First-principles data

amorphous Fe72B20W8 by r²SCAN (remark: a learned potential made the glass; this method failed its lab check) -> lattice thermal conductivity at 300 K 0.74 W m⁻¹ K⁻¹